Within scalar-relativistic Hartree-Fock, an isolated pair of neutral Zn and Xe atoms (lowest electronic state found, relative to the separate atoms) (remark: not checked against measurements) is found to have an interaction energy (3.5 Å apart) of 0.207 eV and an interaction energy (3.75 Å apart) of 0.118 eV.

a free pair of neutral scandium and tantalum atoms (most stable electronic state found, E = 0 for the dissociated atoms) was studied in scalar-relativistic MP2 (remark: not checked against measurements), where its interaction energy (0.4 Å apart) equals 3952.3 eV, its interaction energy (0.45 Å apart) equals 2752.2 eV, its interaction energy (0.5 Å apart) equals 1964.7 eV, its interaction energy (0.6 Å apart) equals 1072.7 eV, its interaction energy (0.7 Å apart) equals 617.2 eV and its interaction energy (0.8 Å apart) equals 360.9 eV.

Within scalar-relativistic Hartree-Fock, an isolated pair of neutral Xe and Hf atoms (lowest electronic state found, relative to the separate atoms) (remark: not checked against measurements) is found to have an interaction energy (0.9 Å apart) of 484.0 eV, an interaction energy (1 Å apart) of 316.7 eV and an interaction energy (1.1 Å apart) of 212.7 eV.

a free pair of neutral germanium and palladium atoms (most stable electronic state found, E = 0 for the dissociated atoms) was studied in scalar-relativistic CCSD(T) (remark: not checked against measurements), where its interaction energy (0.8 Å apart) equals 412.0 eV, its interaction energy (0.9 Å apart) equals 258.8 eV, its interaction energy (1 Å apart) equals 163.3 eV, its interaction energy (1.1 Å apart) equals 101.0 eV, its interaction energy (1.2 Å apart) equals 61.49 eV and its interaction energy (1.3 Å apart) equals 36.88 eV.

a free pair of neutral hydrogen and bismuth atoms (most stable electronic state found, E = 0 for the dissociated atoms) was studied in scalar-relativistic LDA (remark: not checked against measurements; lacks spin-orbit coupling, which matters here), where its interaction energy (0.5 Å apart) equals 150.8 eV, its interaction energy (0.6 Å apart) equals 86.50 eV, its interaction energy (0.7 Å apart) equals 51.84 eV, its interaction energy (0.8 Å apart) equals 31.62 eV, its interaction energy (0.9 Å apart) equals 19.07 eV and its interaction energy (1 Å apart) equals 11.01 eV.

a free pair of neutral magnesium and phosphorus atoms (most stable electronic state found, E = 0 for the dissociated atoms) was studied in scalar-relativistic r²SCAN (remark: not checked against measurements), where its interaction energy (0.125 Å apart) equals 9278.3 eV, its interaction energy (0.15 Å apart) equals 6839.3 eV, its interaction energy (0.2 Å apart) equals 4026.2 eV, its interaction energy (0.25 Å apart) equals 2533.3 eV, its interaction energy (0.3 Å apart) equals 1686.9 eV and its interaction energy (0.35 Å apart) equals 1184.2 eV.

Within scalar-relativistic r²SCAN, a free pair of neutral potassium and lead atoms (most stable electronic state found, E = 0 for the dissociated atoms) (remark: not checked against measurements; lacks spin-orbit coupling, which matters here) is found to have an interaction energy (2.8 Å apart) of -1.074 eV.

Within scalar-relativistic MP2, an isolated pair of neutral Si and Ni atoms (lowest electronic state found, relative to the separate atoms) (remark: not checked against measurements) is found to have an interaction energy (0.2 Å apart) of 7484.6 eV, an interaction energy (0.25 Å apart) of 4748.7 eV, an interaction energy (0.3 Å apart) of 3097.2 eV, an interaction energy (0.35 Å apart) of 2098.6 eV, an interaction energy (0.4 Å apart) of 1463.2 eV and an interaction energy (0.45 Å apart) of 1047.3 eV.

a free pair of neutral sodium and technetium atoms (most stable electronic state found, E = 0 for the dissociated atoms) was studied in scalar-relativistic r²SCAN (remark: not checked against measurements; r2SCAN's free Tc atom has a configuration that isn't the lowest in CCSD(T)), where its interaction energy (1.4 Å apart) equals 16.20 eV, its interaction energy (1.5 Å apart) equals 10.86 eV, its interaction energy (1.6 Å apart) equals 7.488 eV, its interaction energy (1.8 Å apart) equals 3.424 eV, its interaction energy (2 Å apart) equals 1.295 eV and its interaction energy (2.2 Å apart) equals 0.151 eV.

a free pair of neutral chromium and tungsten atoms (most stable electronic state found, E = 0 for the dissociated atoms) was studied in scalar-relativistic ωB97M-V (remark: not checked against measurements; lacks spin-orbit coupling, which matters here), where its interaction energy (1.6 Å apart) equals 2.014 eV, its interaction energy (1.8 Å apart) equals -0.535 eV and its interaction energy (2 Å apart) equals -1.195 eV.

a free pair of neutral bromine and rhodium atoms (most stable electronic state found, E = 0 for the dissociated atoms) was studied in scalar-relativistic r²SCAN (remark: not checked against measurements; the basis may hold a barely bound electron too tightly), where its interaction energy (0.35 Å apart) equals 6476.8 eV and its interaction energy (0.4 Å apart) equals 4567.1 eV.

Within scalar-relativistic LDA, a free pair of neutral rubidium and hafnium atoms (most stable electronic state found, E = 0 for the dissociated atoms) (remark: not checked against measurements; lacks spin-orbit coupling, which matters here) is found to have an interaction energy (1.1 Å apart) of 141.7 eV, an interaction energy (1.2 Å apart) of 93.46 eV, an interaction energy (1.3 Å apart) of 62.69 eV, an interaction energy (1.4 Å apart) of 42.30 eV, an interaction energy (1.5 Å apart) of 28.78 eV and an interaction energy (1.6 Å apart) of 19.55 eV.